According to r2SCAN, Zr<sub>2</sub>ON<sub>2</sub> [Pnma, orthorhombic] has a m*<sub>DOS</sub> (electrons) of 0.86 m₀, a conduction band effective density of states N<sub>c</sub> at 300 K of 2e+19 per cm³, an energy distance from the lowest conduction band to the next of 1.08 eV, a hole mass of 0.65 m₀, a hole DOS effective mass of 0.99 m₀ and an effective valence band density of states (300 K) of 2.5e+19 per cm³. At the r²SCAN+rVV10 level, RbCu<sub>2</sub>Br<sub>2</sub>Cl [Cmcm, orthorhombic] shows a m*<sub>DOS</sub> (electrons) of 0.36 m₀, a conduction band effective density of states N<sub>c</sub> at 300 K of 5.4e+18 per cm³, an energy distance from the lowest conduction band to the next of 1.40 eV, a hole mass of 13 m₀, a hole DOS effective mass of 8.8 m₀ and an effective valence band density of states (300 K) of 6.5e+20 per cm³. At the r²SCAN+rVV10 level, NiGaTe<sub>2</sub> [I-42d, tetragonal] shows a mean Bader charge on nickel atoms of 0.06 e, a mean Bader charge on gallium atoms of 0.59 e and a mean Bader charge on tellurium atoms of -0.32 e. According to r2SCAN, CuPdS2 [Pmna] has an occupation n_3d per Cu atom of 9.5, a Cu 3d-band center vs. E<sub>F</sub> (occupied states) of -3.00 eV, an occupation n_4d per Pd atom of 8.9, a Pd 4d-band center vs. E<sub>F</sub> (occupied states) of -3.01 eV, an occupation n_3p per S atom of 4.6 and a S 3p-band center vs. E<sub>F</sub> (occupied states) of -4.08 eV. According to r2SCAN, Y<sub>3</sub>Mg<sub>2</sub>Pt<sub>3</sub> [P6<sub>3</sub>/mcm, hexagonal] (remark: metallic, and in good metals electrons carry most of the heat) has a B/G ratio of 2.90, a speed of sound (longitudinal) of 3.69 km s⁻¹, a transverse acoustic velocity of 1.79 km s⁻¹, a mean sound speed of 2.02 km s⁻¹, a Debye temp. of 215 K and a minimum phonon thermal conductivity of 0.52 W/m·K. According to r2SCAN, MgZr2Al [P4/mmm] has a density of states at the Fermi energy of 0.62 per eV per atom. At the r²SCAN+rVV10 level, BaAuScSe3 [P21/m] shows a mean Bader charge on barium atoms of 1.44 e, a mean Bader charge on gold atoms of -0.14 e, a mean Bader charge on scandium atoms of 1.81 e and a mean Bader charge on selenium atoms of -1.03 e. At the r²SCAN+U shifted to the HSE06 gap level, CaCo2O4 [I41/a] shows an ordinary refractive index at 589 nm of 2.33 and an index of refraction along c at a wavelength of 589 nm of 2.82. According to r2SCAN, the 121Sb Mössbauer spectrum of Ca2Ni5Sb3 [Cmc21] has an average isomer shift relative to InSb of 2.25 mm/s. According to r2SCAN, TiCr<sub>5</sub> [Cmmm, orthorhombic] has a reflection dip wavelength λ<sub>dip</sub> of 470 nm and a dip reflectivity R<sub>dip</sub> of 49 %. According to r2SCAN, NiPtCuGa [F-43m] has a local magnetic moment on Ni of 0.13 Bohr magnetons. According to r2SCAN, YAu2ZnGa [I-4m2] has a mean Y Bader volume of 15.8 Å³, a mean Au Bader volume of 25.8 Å³, a mean Zn Bader volume of 14.2 Å³ and a mean Ga Bader volume of 15.8 Å³.